Simulation summary

1. w-aluminum nitride, P-for-Al substitution, charge +1, spin 1/2, about Cs symmetry, nucleus: Al with 4 N at 1.87 to 1.95 Å, 3.13 Å from the atom with the most spin, mean of 2 alike: HSE06 (remark: this charge is never the stable one; the isotropic part lacks core polarization) principal ²⁷Al hyperfine coupling of smallest magnitude 12.3 MHz, intermediate-magnitude principal value of the ²⁷Al hyperfine tensor 12.6 MHz, principal ²⁷Al hyperfine coupling of largest magnitude 16.4 MHz
2. theta-aluminum oxide (C2/m, #12), Al vacancy, charge +1, spin 1, on the Al site with 4 O at a mean 1.77 Å, about C1 symmetry, nucleus: Al with 5 O at 1.79 to 1.95 Å, part of the defect, 3.49 Å from the atom with the most spin: HSE06 (remark: the state is in doubt; the isotropic part lacks core polarization) principal ²⁷Al hyperfine coupling of smallest magnitude -0.23 MHz, intermediate-magnitude principal value of the ²⁷Al hyperfine tensor -1.79 MHz, principal ²⁷Al hyperfine coupling of largest magnitude -1.91 MHz